With r²SCAN, we obtain for the (110) face of Bi<sub>3</sub>ScMo<sub>2</sub>O<sub>12</sub> (C2/c) an E<sub>vac</sub> − E<sub>VBM</sub> of 8.24 eV.
Calculations on the (101) face of CuAl<sub>2</sub>PN<sub>4</sub> (I-42m) with r²SCAN yield an E<sub>vac</sub> − E<sub>VBM</sub> of 4.73 eV.